DFT results

The reaction Ru(tmm)(CO)3 → RuC7H6O3* (in which the surface's O-H bond parts; Ru(tmm)(CO)3 = tricarbonyl(trimethylenemethane)ruthenium) at a full inhibitor layer of aniline (bound by aniline + OH* → C6H6N* + H2O; 3.3 per nm²), less one molecule per cell, on hydroxylated hexagonal La₂O₃(0001) (10.0 OH/nm²) (in-plane cell area 1.20 nm²) was studied in ωB97M-V//r²SCAN+rVV10 (remark: not checked against measurements; the slab has a lower form; the surface has many forms, and lower ones may exist), where its transition-state energy referenced to the reactants at infinite separation equals 0.25 eV, its reaction barrier from the adsorbed state equals 1.17 eV and its inhibitor-induced shift in transition-state energy (inhibited minus uninhibited surface, each at its best site) equals 0.26 eV.